Simulation summary

We ran HSE06 on r²SCAN geometries on a Ga atom (bonded to 4 O; 2.58 Å from the defect) at an O vacancy holding two H (charge +2; as one H on metal and a hydroxyl; the missing O was bonded to 2 In, 1 Ga and 1 Zn; nearest metals In at 2.0 Å, Zn at 2.1 Å, Ga at 2.3 Å, In at 2.8 Å and Zn at 3.2 Å) in amorphous InGaZnO4 (remark: such values missed their lab check; a learned potential made the glass; the sign means little, as η is near 1) and found that its ⁷¹Ga quadrupolar coupling constant C_Q is -19.9 MHz.